{"formula": "Mg₄Sc₄CoNi", "sg": "Cmmm, #65", "xc": "DFT-PBEsol", "bulk modulus [GPa]": 59}
{"formula": "V₃C₂", "sg": "R-3c, #167", "xc": "DFT-HSE06", "bulk modulus [GPa]": 294}